Computed values

formula & theory & interface energy [J/m²] \\
\hline
VGe2 on ZnSe(001) & r²SCAN & 1.06 \\
NbNi3/AlN(10-10) & r²SCAN & 2.16 \\
Ru2Si/Si(110), with segregated P & r²SCAN & -0.43 \\
RhBi/6H-SiC(000-1) & r²SCAN & 1.01 \\
CoSi/Si(001), with segregated Ge & r²SCAN & 1.53 \\
Eu/SiGe(001) & r²SCAN & -1.10 \\
PtSn4/4H-SiC(000-1) & r²SCAN & 1.62 \\
Mg2Au on AlP(001) & r²SCAN & 0.69 \\
Ir2Si/AlN(0001) & r²SCAN & 1.78 \\
Zr2Rh on AlGaN2(0001) & r²SCAN & -0.72 \\
Hf3Si2/O-terminated diamond(110) & r²SCAN & -2.99 \\
TiIr3/AlGaN2(000-1) & r²SCAN & 1.62 \\
ScNi/H-terminated diamond(110) & r²SCAN & 0.54 \\
Pt3Zn on GaN(0001) & r²SCAN & 0.70 \\
Cu2As on 6H-SiC(000-1) & r²SCAN & 1.52 \\
Ti5Ge3 on 6H-SiC(000-1) & r²SCAN & 1.87 \\